First-principles data

r²SCAN+rVV10 run on α-AlF3(01-12), 5c site, ligand transfer F* + SiHCl(CH3)2 → Cl* + SiHF(CH3)2, which hands Cl to a top Al atom (originally bonded to 5 F), 1.92 nm² cell (remark: the ligand ends on another atom) finished: Cl-Al distance in the product between the atoms that were meant to bond = 3.82 Å